How well do first-principles methods describe zinc-blende GaAs?

TO phonon. Calculations give 226 cm⁻¹ with vdW-DF2, 263 cm⁻¹ with DFT-PBEsol, 257 cm⁻¹ with optB86b-vdW, 246 cm⁻¹ with revPBE, 235 cm⁻¹ with BLYP, 252 cm⁻¹ with optB88-vdW, 256 cm⁻¹ with B3LYP, 275 cm⁻¹ with HSEsol, 252 cm⁻¹ with PET-OMat, harmonic, on a structure that the potential relaxed and DFT didn't, 270 cm⁻¹ with PBE0, 252 cm⁻¹ with DFT-PBE, 265 cm⁻¹ with DFT-r2SCAN, 268 cm⁻¹ with DFT-HSE06 and 269 cm⁻¹ with DFT (LDA). Measurements give 268.6 cm⁻¹ (zincblende, Raman) and 270 cm⁻¹ (zincblende, k = 0).

Static dielectric constant. Calculations give 11.8 with r2SCAN0, 12.9 with DFT-HSE06, 12.7 with r2SCANh, 16 with PBE+D3, 12.6 with PBE0, 12.2 with HSE06+D3, 13.3 with r2SCAN+D3, 15.8 with DFT (LDA), 13.4 with r2SCAN+rVV10, 12.7 with HSEsol, 13.3 with r2SCAN+D4, 13.6 with DFT-r2SCAN, 15 with revPBE+D3 and 16.2 with DFT-PBEsol. Measurements give 13 (300 K).

C44. Calculations give 63.2 GPa with r2SCANh, 50.47 GPa with PET-OMat-S+D3(BJ) (machine-learned potential), 59.46 GPa with DFT-r2SCAN, 59.97 GPa with r2SCAN+D4, 54.32 GPa with PBEsol+D3, 37.13 GPa with GFN1-xTB (tight binding), 55.47 GPa with AM05, 60.2 GPa with DFT-HSE06, 53.3 GPa with optB86b-vdW, 58.33 GPa with DFT (LDA), 60.9 GPa with PBE0, 50.79 GPa with DFT-PBE, 52.66 GPa with RPBE+D3 and 54.82 GPa with DFT-PBEsol. Measurements give 59.9 GPa (zincblende, 300 K), 59.4 GPa (zinc blende, 300 K) and 59.2 GPa (cubic, single crystal).